First-principles data

hexagonal B2Cu3Dy (#191) / PET-OMat-S (machine-learned potential) / volume 12.0 Å³ per atom